With optB88-vdW//rev-vdW-DF2, we obtain for CH$_3$CH$_2$I* dissociation to CH$_3$CHI* + H* on I/Mo(110) with 5.3 I atoms/nm² (1.12 nm² surface supercell) (remark: not checked against measurements; the layer rearranges into a higher form than its reference, and a lower one may exist) a reaction energy (each species adsorbed separately) of 0.54 eV. Calculations on the ligand transfer O* + SiF4 → O-SiF3* + F*, which hands F to a top Mg atom (originally bonded to 5 O) on clean MgO(100) surface (surface unit cell of 1.41 nm²) with r2SCAN+rVV10 (remark: not checked against measurements; includes a rearrangement of the surface) yield a reaction energy (from the separated reactants to the product) of 0.09 eV.